Calculated properties

PET-OMat-S (machine-learned potential) gives FePd8CuNi (Cm) a VRH shear modulus G of 55.31 GPa, a polycrystalline Young's modulus (Hill) of 146.6 GPa, a maximum phonon frequency at Γ (simulation cell) of 209.1 cm^-1, an excess enthalpy over a mechanical mixture of C2/m FePd8Cu2 and C2/m FePd8Ni2 of 2.978 meV per atom, a Poisson's ratio νH in the Hill approximation of 0.325 and a longitudinal wave velocity of the polycrystalline aggregate of 4.446 km/s.